First-principles data

CdHgSe2 [P3m1]
functional: GGA-PBEsol
density: 6.836 g/cc
average nearest-neighbor distance ⟨dNN⟩: 2.645 angstrom
unit-cell parameter a: 4.325 angstrom
c: 21.19 angstrom
average nearest-neighbor distance at the 4-coordinate Se site: 2.648 angstrom

Ga4SSe3 [Pm]
functional: PBE+D3(BJ)
density: 4.811 g/cc
average nearest-neighbor distance ⟨dNN⟩: 2.423 angstrom
unit-cell parameter a: 6.452 angstrom
unit-cell parameter b: 3.728 angstrom
c: 8.148 angstrom
conventional-cell β: 105.2 °

Al2GaInMg2O8 [Pm]
functional: GGA-PBE
density: 4.491 g/cc
average nearest-neighbor distance ⟨dNN⟩: 1.942 angstrom
unit-cell parameter a: 5.615 angstrom
unit-cell parameter b: 3.239 angstrom
c: 8.637 angstrom
conventional-cell β: 102.3 °

Hg4S3Se [P3m1]
functional: GGA-PBE
density: 7.249 g/cc
average nearest-neighbor distance ⟨dNN⟩: 2.613 angstrom
unit-cell parameter a: 4.291 angstrom
c: 28.08 angstrom
average nearest-neighbor distance at the 4-coordinate Hg site: 2.630 angstrom

GaN3Sc2 [Immm]
functional: GGA-PBE
density: 5.084 g/cc
average nearest-neighbor distance ⟨dNN⟩: 2.190 angstrom
unit-cell parameter a: 3.139 angstrom
unit-cell parameter b: 4.509 angstrom
c: 9.309 angstrom
average nearest-neighbor distance at the 6-coordinate Ga site: 2.204 angstrom

MgSe4Zn3 [R-3m]
functional: GGA-PBE
density: 5.637 g/cc
average nearest-neighbor distance ⟨dNN⟩: 2.693 angstrom
unit-cell parameter a: 3.821 angstrom
c: 37.49 angstrom
average nearest-neighbor distance at the 6-coordinate Se site: 2.703 angstrom

CoCrCuPb [F-43m]
functional: GGA-PBE
remark: doubtful
density: 10.40 g/cc
average nearest-neighbor distance ⟨dNN⟩: 2.705 angstrom
unit-cell parameter a: 6.246 angstrom
average nearest-neighbor distance at the 8-coordinate Cr site: 2.705 angstrom

BaCu3O12Ru4 [Im-3]
functional: GGA-PBE
density: 7.150 g/cc
average nearest-neighbor distance ⟨dNN⟩: 2.000 angstrom
unit-cell parameter a: 7.544 angstrom
average nearest-neighbor distance at the 12-coordinate Ba site: 2.730 angstrom

lambda-ditantalum pentoxide, at 10 GPa
functional: GGA-PBEsol
density: 8.932 g/cc
average nearest-neighbor distance ⟨dNN⟩: 1.934 angstrom
shortest interatomic distance involving Ta: 1.903 angstrom
experiment: Ta2O5 (rhombic) at ambient pressure: density = 8.2 g/cm³

LaSc3N4 [Cmmm], P-1 order
functional: GGA-PBE
density: 5.139 g/cc
average nearest-neighbor distance ⟨dNN⟩: 2.320 angstrom
unit-cell parameter a: 6.733 angstrom
unit-cell parameter b: 9.488 angstrom
c: 3.336 angstrom

Mo4Ta [Fmmm]
functional: GGA-PBE
density: 11.55 g/cc
average nearest-neighbor distance ⟨dNN⟩: 2.731 angstrom
unit-cell parameter a: 3.189 angstrom
unit-cell parameter b: 4.535 angstrom
c: 22.45 angstrom
average nearest-neighbor distance at the 8-coordinate Ta site: 2.786 angstrom

Hf2ZrSnS8 [R3m]
functional: GGA-PBE
density: 5.321 g/cc
average nearest-neighbor distance ⟨dNN⟩: 2.620 angstrom
unit-cell parameter a: 4.540 angstrom
c: 43.19 angstrom
mean distance between the S site and its first-shell neighbors: 2.950 angstrom

Ge3W5 [I4/mcm]
functional: GGA-PBEsol
density: 15.73 g/cc
average nearest-neighbor distance ⟨dNN⟩: 2.556 angstrom
unit-cell parameter a: 9.789 angstrom
c: 5.009 angstrom
mean distance between the W site and its first-shell neighbors: 2.771 angstrom
experiment: a = 9.81, c = 4.92 Å (D8m W5Si3-type, high-pressure synthesised phase)

NaLiLa2Hf4O12 [P1]
functional: GGA-PBEsol
density: 7.828 g/cc
average nearest-neighbor distance ⟨dNN⟩: 2.109 angstrom
unit-cell parameter a: 5.610 angstrom
unit-cell parameter b: 5.707 angstrom
c: 8.042 angstrom
average nearest-neighbor distance at the 6-coordinate Hf site: 2.072 angstrom

CoNiSn2 [P6/mmm]
functional: GGA-PBEsol
density: 8.881 g/cc
average nearest-neighbor distance ⟨dNN⟩: 2.583 angstrom
unit-cell parameter a: 5.220 angstrom
c: 8.441 angstrom
average nearest-neighbor distance at the 10-coordinate Ni site: 2.615 angstrom

bcc elemental iron
functional: GGA-PBEsol
density: 8.582 g/cc
average nearest-neighbor distance ⟨dNN⟩: 2.412 angstrom
unit-cell parameter a: 2.785 angstrom
average nearest-neighbor distance at the 8-coordinate Fe site: 2.412 angstrom
experiment: density = 7.9 g/cm³ (bcc, 298 K), a = 2.86 Å (bcc, 298 K)